a slab model of the monoclinic ZrO2 (010) surface (P21/c, free-standing, 6 cation layers) (pristine surface, (2×1) cell) was studied in r2SCAN on r2SCAN+rVV10 geometries (remark: not checked against measurements), where its surface formation energy (mean of both faces) equals 1.39 J/m², its total energy relative to the bulk m-phase (P21/c) equals 386.7 meV per cation and its absolute vacuum-level difference between the two surfaces equals 0.00 eV.
a substrate-free film comprising 4 (111) cation planes of the cubic HfO2 crystal (P-43m) (clean surface, symmetry-constrained) was studied in r2SCAN on r2SCAN+rVV10 geometries (remark: not checked against measurements; keeps its phase only while its symmetry is held), where its surface formation energy (mean of both faces) equals 1.24 J/m², its total energy relative to the bulk m-phase (P21/c) equals 604.3 meV per cation and its absolute vacuum-level difference between the two surfaces equals 0.05 eV.